DFT results

With DFT-HSE06, we obtain for a (110) surface slab of LaY$_{3}$In$_{2}$ (approximately 9 Å in thickness, {10-10}-oriented in the parent hexagonal frame, lead in place of the outermost indium) a work function of 3.45 eV.
Calculations on a (010)-oriented surface of InGaBP$_{3}$ in Cm (film thickness 7.3 Å) with DFT-r2SCAN yield a surface energy of 0.69 J/m².
With DFT-r2SCAN, we obtain for a Ta-on-Nb substitution in Nb$_{2}$Pd$_{9}$Bi in P4/mmm (site fraction 1/4) a lattice constant a of 3.975 Å, a lattice constant c of 12.20 Å, a mean distance from the doped site to its 12 nearest neighbours of 2.771 Å and a change in volume per atom of 0.011 %.
With DFT-r2SCAN, we obtain for AgCuIn2TeS3 in Cm (remark: doubtful: the gap is so narrow that the bands may be inverted) a hole mass (harmonic mean over directions) of 0.171 m_e.
With DFT-HSE06, we obtain for Ta2Nb3Fe in Cm a magnetic moment of 0.15 μB per atom.
Calculations on S substituting for O in La5Si3O in P63/mcm (1 in 4) with vdW-DF-cx yield a density of states within about 0.4 eV of the Fermi level of 0.688 states/eV per atom.
With DFT-HSE06, we obtain for a (100)-oriented surface of In$_{3}$Al$_{2}$Sb$_{5}$ in Imm2 (film thickness 9.0 Å) an electron affinity of 3.77 eV.
Calculations on a Pt-on-Pd substitution in Ti$_{6}$PdIn in Pm$\bar{3}$ (site fraction 1/4) with r2SCAN-L yield a density of states within about 0.4 eV of the Fermi level of 1.278 states/eV per atom.
With TM, we obtain for the (001) surface of LaSn in Cmcm (8.8 Å film) a density of states within about 0.2 eV of the Fermi level of 0.819 states/eV per atom.
Calculations on a neutral Pd-on-Au antisite defect in Ba$_{2}$Pd$_{6}$AuB in R$\bar{3}$m (40 atoms/cell) with DFT-PBEsol yield a density of states within about 0.4 eV of the Fermi level of 0.312 states/eV per atom.
Calculations on PdPt$_{5}$Sn$_{8}$ in P2/m with DFT-PBEsol yield a formation energy of -0.54 eV per atom.
With r2SCAN+rVV10, we obtain for a (001)-oriented surface of CoNi$_{2}$Al$_{2}$ in I4/mmm (film thickness 14.4 Å) a work function of 4.85 eV.